Calculated properties

rhombohedral Li$_{2}$FeTcO$_{6}$ [R$\bar{3}$, No. 148]
functional: r2SCAN+U
density ρ: 4.47 g/cm³
decomposition energy (negative if stable): 146 meV atom⁻¹

trigonal BiCuTe$_{2}$ [P3m1, No. 156]
functional: DFT-PBE
ΔH$_{f}$: -0.13 eV/atom
experimental value: BiCuTe2 (phase not stated): formation enthalpy -61.3 kJ/mol, or -0.159 eV/atom (298 K, EMF)

monoclinic BaZr(AsO$_{4}$)$_{2}$ [C2/m, No. 12]
functional: DFT (r2SCAN)
ΔH$_{f}$: -2.39 eV/atom

tetragonal ThNi$_{2}$Si$_{2}$ [I4/mmm, No. 139]
functional: DFT (r2SCAN)
ΔH$_{f}$: -0.75 eV/atom